crystal, symmetry, system, theory, remark, result
Au1 Na1 Pb1 Te2, P-1, "neutral native Pb interstitial (Pb(i)), 30-atom host supercell, chemical potentials taken from the elemental phases", SG4, doubtful: it includes the strain energy of another functional's geometry, formation energy 1.15 eV
Ga2 Mg1, Fd-3m, "neutral missing Ga atom (V(Ga)), supercell size: 48 atoms", BLYP, -, electronic DOS in a window of about ±0.4 eV centered on the Fermi energy 0.435 states/eV per atom